{"compound": "Ga3Al2B3P8", "space_group": "P222", "method": "DFT-HSE06", "calculated bandgap energy [eV]": 1.56}
{"compound": "V5Ru6Zn (010) surface", "space_group": "#65", "system": "12.6 Å film", "method": "HISS", "calculated bandgap energy [eV]": 0.00}
{"compound": "Ir4Cu", "space_group": "#87", "method": "DFT-HSE06", "calculated bandgap energy [eV]": 0.00}
{"compound": "Ga4AlBN4BiSb", "space_group": "#8", "method": "HISS", "calculated bandgap energy [eV]": 0.00}
{"compound": "laurionite-type SrHOI (010) surface", "system": "4.2 Å film", "method": "DFT-HSE06", "calculated bandgap energy [eV]": 5.08}
{"compound": "TaIrO4 (100) surface", "space_group": "#12", "system": "5.9 Å film", "method": "sX-LDA", "calculated bandgap energy [eV]": 2.62}
{"compound": "Ti4C2O", "space_group": "C2/m", "system": "(001) surface, 9.2 Å film", "method": "PBEsol+DMFT", "calculated bandgap energy [eV]": 0.00}
{"compound": "Sr4Sb2N (100) surface", "space_group": "#139", "system": "12.6 Å film", "method": "r2SCAN+SOC", "calculated bandgap energy [eV]": 0.00}
{"compound": "BaZnInGa2", "space_group": "#44", "method": "DFT (LDA)", "calculated bandgap energy [eV]": 0.00}
{"compound": "SrCa5SSe3Te2", "space_group": "#8", "method": "DFT-HSE06", "calculated bandgap energy [eV]": 2.58}
{"compound": "BaLa2Se3", "space_group": "P-3m1", "method": "DFT-HSE06", "calculated bandgap energy [eV]": 0.00}
{"compound": "Fe3Ge2", "space_group": "R-3m", "system": "(10-11) surface, 4.2 Å film", "method": "DFT-r2SCAN", "calculated bandgap energy [eV]": 0.00}
{"compound": "Tl4InBr5 (110) surface", "space_group": "#87", "system": "14.6 Å film", "method": "DFT-HSE06", "calculated bandgap energy [eV]": 2.86}
{"compound": "Sb2SSeTe", "space_group": "C2/m", "system": "sheet, 3 layers", "method": "HSE06+D3(BJ)", "calculated bandgap energy [eV]": 0.40}
{"compound": "Ti4N3 (100) surface", "space_group": "#139", "system": "4.2 Å film", "method": "DFT-HSE06", "calculated bandgap energy [eV]": 0.00}
{"compound": "L12 Fe3Al", "space_group": "Pm-3m", "method": "HSE03", "calculated bandgap energy [eV]": 0.00, "experimental value": "Fe3Al (Fm-3m): band gap 0 eV (metallic, no gap)"}